Computed values

Task: estimate the PBEsol+D3(BJ) result for the (110) facet of Ga<sub>2</sub>Mg [I4/mmm, tetragonal] (4.3 Å film) (remark: doubtful: it includes the strain energy of another functional's geometry).
Answer: surface energy per unit area 1.02 J m⁻²